Calculations on a surface Hf atom (bonded to 7 O, and to F of the adsorbate; 1.6 Å below the adsorbate-free surface's top heavy atom) beside intact adsorbed SiF2 on amorphous HfO$_2$ with 6.7 OH groups/nm² (coverage 0.84 × 10¹⁴ cm⁻²) with r²SCAN ΔSCF on r²SCAN+rVV10 geometries (remark: its lab check passed, but had no case like this; one small patch, and a learned potential made the glass; less sure for a transition metal in a compound) yield an E$_B$(Hf 4f7/2) − E$_B$(substrate Hf 4f7/2) of 1.00 eV, an initial-state Hf 4f7/2 chemical shift referenced to the substrate signal of 0.77 eV and a final-state relaxation term in BE(Hf 4f7/2) − BE(substrate Hf 4f7/2) of 0.23 eV.
With DFT-HSE06, we obtain for interstitial C in monoclinic ZrO2 (P21/c) (net spin 1 μB at charge -1 and 0 μB at charge -2, in a metastable form at charge -1) (remark: one charge is never the lowest (negative U); such barriers missed their lab check, and real ones can be far lower) a classical barrier for electron capture at charge state -1 (configuration-coordinate diagram) of 0.24 eV and a Marcus barrier height for electron trapping at the defect with charge -1 of 0.22 eV.
Calculations on Al(CH$_3$)$_3$* → Al(CH$_3$)$_2$* + CH$_3$* on Al/Ir-terminated IrAl(110) with 15.6 Ir/nm² preadsorbed (surface cell area 1.02 nm²) with RPBE//rev-vdW-DF2 (remark: an adsorbed state may be short-lived; no saddle, as the path falls straight to the products; a reactant or product has no intact minimum) yield a proposed-path peak energy vs. separately adsorbed products of 0.41 eV.
With HSE06 on r²SCAN geometries, we obtain for a Ga atom (bonded to 4 O; 3.41 Å from the defect) at an O vacancy holding two H (charge 0; as two H on metals; the missing O was bonded to 3 In and 1 Ga; nearest metals Ga at 1.9 Å, In at 2.3 Å, In at 2.4 Å, In at 2.8 Å and Zn at 3.3 Å) in amorphous InGaZnO4 of low density (5.53 g/cm³) (remark: such values missed their lab check; a learned potential made the glass; includes a lasting rearrangement of the glass) a C_Q(⁷¹Ga) of -12.3 MHz.
Calculations on H$_\text{i}$-Fe$_\text{Ga}$ in gallium nitride (GaN) (M$_{tot}$ = 5 μ_B at q = +1, M$_{tot}$ = 4 μ_B at q = 0, metastable state at q = 0) with r²SCAN + one-dimensional multiphonon theory with HSE06 coupling (remark: the carrier changes its orbital on the way; other routes probably dominate; depends on where the coupling is taken; such values missed their lab check badly, and real capture can be far faster) yield a hole capture cross-section σ$_p$ at 300 K via direct multiphonon emission, defect charge q = 0 before capture of 9.6e-19 cm².
With optB88-vdW on rev-vdW-DF2 geometries, we obtain for an ordered monolayer of the alcohol C4H10O (R-OH → RO* + H*, R = butyl, H* on a surface anion) on bare tetragonal SrTiO3(001), TiO2-ended (remark: not checked against measurements; a small difference, which magnifies errors; at one density or more, protons moved, so the layer isn't quite the equation's product) an energy change per molecule added on taking the packing density from 3.30 to 4.95 per nm² (negative if energy is released) of -1.5 eV.
Calculations on the fragmentation of SiH$_3$N(C(CH$_3$)(NCH(CH$_3$)$_2$))(CH(CH$_3$)$_2$) adsorbed on Co(0001) into the surface species SiH$_3$ and N,N'-diisopropylacetamidinate (iPr-amd: N,N'-diisopropylacetamidinate) with harmonic transition-state theory on r²SCAN+rVV10//rev-vdW-DF2 (remark: the same calculation in rev-vdW-DF2 missed its lab check on barriers; a lower, chelated state may have been missed; the path may rise further; it probably has a faster way to split; only an estimate, as no saddle converged; further bonds break past the saddle) yield a lg(k$_{fwd}$/s⁻¹) at 200 °C of 9.0, a lg(k$_{fwd}$/s⁻¹) at 300 °C of 9.4 and a lg(k$_{fwd}$/s⁻¹) at 400 °C of 9.7.
With harmonic transition-state theory on RPBE//rev-vdW-DF2, we obtain for the reaction CH3C(C)CH3* → CH3C(C)CH2* + H* on Al/Ru-terminated RuAl(110) a lg(k$_{fwd}$/s⁻¹) at 200 °C of 5.0, a lg(k$_{fwd}$/s⁻¹) at 300 °C of 6.2, a lg(k$_{fwd}$/s⁻¹) at 400 °C of 7.1 and a log10 of the reverse rate constant in s⁻¹ at 300 °C, per site at unit coverages of 4.6.
With DD-r²SCAN, we obtain for Hg$_\text{Mg}$ in magnesium oxide (MgO) (total magnetization (μB): 2 for q = +2, 1 for q = +1) (remark: such values missed their lab check) a Franck–Condon energy E$_{FC}$ in final charge state +2, from the ground-state geometry of initial charge state +1 of 1.05 eV, a Huang–Rhys factor in charge state +2, starting from the geometry of charge state +1 of 16, an accepting-mode phonon energy ħΩ for charge state +2, along the +2/+1 configuration coordinate of 57 meV, a Franck–Condon energy E$_{FC}$ in final charge state +1, from the ground-state geometry of initial charge state +2 of 1.16 eV, a Huang–Rhys factor in charge state +1, starting from the geometry of charge state +2 of 17 and an accepting-mode phonon energy ħΩ for charge state +1, along the +2/+1 configuration coordinate of 61 meV.
Calculations on an O atom (neighbours Ga at 1.83 Å (which has 5 O), Zn at 1.92 Å (4 O), Zn at 1.93 Å (3 O); 2.93 Å from the defect) at an O vacancy (charge 0; the missing O was bonded to 1 Ga and 3 Zn; nearest metals Zn at 1.4 Å, Zn at 1.8 Å, Zn at 1.8 Å, Ga at 3.2 Å and Zn at 3.2 Å) in amorphous Ga-Zn-O with Ga:Zn = 1:2 with DFT-r2SCAN (remark: such values missed their lab check; a learned potential made the glass; includes a lasting rearrangement of the glass) yield a ¹⁷O C_Q of 3.53 MHz and a quadrupolar asymmetry parameter η$_Q$ of 0.21.
Calculations on an unsupported 1.13-nm-thick nanosheet with (11-20) faces, made of molybdenum phosphide (MoP) (P-6m2) (slab of 7 atomic layers, ordered Cl adlayer (5.6 atoms/nm²) on the top surface, 300 K, transport along [0001]) with RPBE on rescaled r²SCAN geometries (remark: not checked against measurements; functionals differ widely on its moments; the adsorbed atoms are so close that they probably repel and overlap) yield a G$_{ball}$/W of 7.09 G₀/nm, a G$_{ballistic}$/A of 0.482 ×10¹⁵ S/m², a ballistic conductance per area normalized to the bulk value of 0.655, a σ/σ$_{bulk}$ in the constant relaxation time approximation with τ = τ$_{bulk}$ of 0.329 and a majority-spin ballistic conductance fraction G$_{maj}$/(G$_{maj}$ + G$_{min}$) of 48 %.
Calculations on Ru(cod)(CO)3 adsorbed on Ru(0001) precovered with 7.5 CO per nm² (1.59 nm² cell, cod: 1,5-cyclooctadiene) with r²SCAN+rVV10//rev-vdW-DF2 (remark: the same calculation in rev-vdW-DF2 missed its lab check on clean surfaces; a ligand is bound by another atom than usual) yield an adsorption energy, with more negative values meaning stronger binding of -4.17 eV and a change in adsorption energy relative to the clean surface (positive = weaker binding) of 0.61 eV.
With DFT-r2SCAN, we obtain for an O atom (bonded to 4 Zn; 3.89 Å from the defect) at interstitial H (charge -1; as a hydroxyl; nearest metals Ga at 2.4 Å, Zn at 2.6 Å, Zn at 2.7 Å, Zn at 2.8 Å and Zn at 2.8 Å) in amorphous Ga-Zn oxide (Ga:Zn = 1:5) (remark: not checked against measurements; a learned potential made the glass; metals trap two of the electrons, and in HSE06 such forms are almost never as stable as charge +1; includes a lasting rearrangement of the glass; without the cell's charged background, about 0.2 eV higher per unit of positive charge; with the core hole its sign may differ) an O 1s XPS binding energy shift (initial-state approximation) referenced to the mean of all O sites in the defect-free film of 0.15 eV and an initial-state O 1s core-level shift (CLS) from the same atom's binding energy in the pristine structure of -0.14 eV.
With RPBE//r²SCAN+rVV10, we obtain for the etch step (*N)2(*NH)SiH + HF(g) + HF(g) → (*N)2(*NH)SiF + HF(g) + H2(g) (HF replacing H, with a second HF as the proton's relay) on Si-H/NH-terminated β-Si$_3$N$_4$(0001) at 6.0 and 6.0 nm⁻² respectively (1.50 nm² surface cell) (remark: r2SCAN+rVV10 missed its lab check on barriers) an E$_a$ (from the adsorbed state) of 1.80 eV, a ΔE‡ measured from the separated reactants of 1.27 eV and a backward activation energy E$_a$,b (adsorbed products as reference) of 2.68 eV.
With DFT-r2SCAN, we obtain for a Ga atom (bonded to 5 O; to 4 O without the defect; 2.51 Å from the defect) at interstitial H (charge +1; as a hydroxyl; nearest metals Ga at 2.5 Å, Ga at 2.5 Å, Zn at 2.9 Å, In at 3.0 Å and In at 4.0 Å) in amorphous oxide with a metal composition of In:Ga:Zn = 1:2:1 (remark: not checked against measurements; a learned potential made the glass; includes a lasting rearrangement of the glass; without the cell's charged background, about 0.2 eV higher per unit of positive charge; with the core hole its sign may differ) a Ga 1s XPS binding energy shift (initial-state approximation) referenced to the mean of all Ga sites in the defect-free film of 0.43 eV and an initial-state Ga 1s core-level shift (CLS) from the same atom's binding energy in the pristine structure of 0.22 eV.
Calculations on V_O with added H near the a-La$_2$O$_3$/a-HfO$_2$ interface (d$_{int}$ = 0.5 Å (in a-HfO$_2$, from interface #1)) with DFT-HSE06 (remark: one site in one model; the passivant doesn't stay bonded at the defect; includes a wider rearrangement of the stack; this method missed its lab check) yield a (+3/+1) charge transition level above the VBM of amorphous La$_2$O$_3$ of 2.64 eV.